[DFT-r2SCAN] BaMg3Ni (Pm-3m): magnetic moment at the Ba site = 0.11 Bohr magnetons, magnetic moment at the Ni site = 0.15 Bohr magnetons
[DFT-r2SCAN] Cu1 La6 Sn2 (P-62m): magnetic moment at the Sn site = -0.04 Bohr magnetons
[r²SCAN+rVV10] C13H15CuN3O6S (P-1): magnetic moment at the Cu site = 0.66 Bohr magnetons
[DFT-r2SCAN] BaLaAg3 (Cmcm): magnetic moment at the La site = 0.15 Bohr magnetons
[r²SCAN+rVV10] Cs1 Cu2 Mn3 Te6 (C2/m): magnetic moment at the Cu site = -0.05 Bohr magnetons
[r²SCAN+U+rVV10] Cd1 Cl6 Cr1 In2 (I4/m): magnetic moment at the Cr site = 3.43 Bohr magnetons
[r²SCAN+rVV10] C12H20CuN10O6 (P-1): magnetic moment at the Cu site = 0.67 Bohr magnetons
[r²SCAN+U] Cu1 Fe1 Mg30 O32 (P4/mmm): magnetic moment at the Cu site = 0.67 Bohr magnetons, magnetic moment at the Fe site = 3.39 Bohr magnetons
[DFT-r2SCAN] Ta1 Ti2 W1 (Imma): magnetic moment at the W site = -0.03 Bohr magnetons
[DFT-r2SCAN] Al1 Fe4 Nb1 (F-43m): magnetic moment at the Nb site = -0.91 Bohr magnetons, magnetic moment at the Fe site = 2.37 Bohr magnetons, magnetic moment at the Al site = -0.11 Bohr magnetons
[r²SCAN+rVV10] Br8 K1 Np1 Sr2 (P2/m): magnetic moment at the Np site = 3.76 Bohr magnetons
[DFT-r2SCAN] Fe2 Ge1 Pt1 (P4/mmm): magnetic moment at the Fe site = 2.98 Bohr magnetons, magnetic moment at the Pt site = 0.12 Bohr magnetons, magnetic moment at the Ge site = -0.08 Bohr magnetons
[DFT-r2SCAN] Cl1 Eu1 F1 (P4/nmm): magnetic moment at the Eu site = 6.82 Bohr magnetons
[DFT-r2SCAN] Y4RhSn (C2/c): magnetic moment at the Rh site = -0.06 Bohr magnetons
[DFT-r2SCAN] Fe2 Si2 Yb1 (I4/mmm): magnetic moment at the Yb site = -0.38 Bohr magnetons, magnetic moment at the Fe site = 2.46 Bohr magnetons, magnetic moment at the Si site = -0.08 Bohr magnetons [experiment: ordered moment = 2 μB (for Yb, Mössbauer)]
[DFT-r2SCAN] Ga1 Mn2 Pd4 Sn1 (R-3m): magnetic moment at the Mn site = 4.12 Bohr magnetons, magnetic moment at the Sn site = -0.04 Bohr magnetons
[DFT-r2SCAN] Ca1 Y3 (P-6m2): magnetic moment at the Ca site = -0.13 Bohr magnetons
[DFT-r2SCAN] Cr1 Fe5 (Cmmm): magnetic moment at the Cr site = -2.26 Bohr magnetons
[r²SCAN+U] Cl6 Ga1 K2 Np1 (R3): magnetic moment at the Np site = 3.70 Bohr magnetons
[r²SCAN+U] SnVO4 (Cmmm): magnetic moment at the V site = 0.83 Bohr magnetons
[DFT-r2SCAN] Co5 Ti6 W1 (Cmmm): magnetic moment at the W site = 0.05 Bohr magnetons
[DFT-r2SCAN] Co7 Fe1 Ir2 (P-1): magnetic moment at the Fe site = 3.03 Bohr magnetons, magnetic moment at the Ir site = 0.70 Bohr magnetons
[DFT-r2SCAN] Mn3 Rh1 S6 (R-3): magnetic moment at the S site = 0.00 Bohr magnetons
[r²SCAN+rVV10] Cl8 Hg1 Np1 Tl2 (P2/m): magnetic moment at the Np site = 2.86 Bohr magnetons